CoFe2O4 in Fd-3m, No. 227; SevenNet-0 (machine-learned potential); volume: 11.2 Å³/atom
YScInN3 in I4mm, No. 107; DFT-PBEsol; volume: 12.8 Å³/atom
In3Al2P3As2 (0 1 0) in Cm, No. 8, film thickness 6.1 Å; DFT-PBEsol; computed band gap: 0.45 eV
HfZr4C2N3 in C2/m, No. 12; DFT-PBE; density of states within about 0.4 eV of the Fermi level: 0.261 states/eV per atom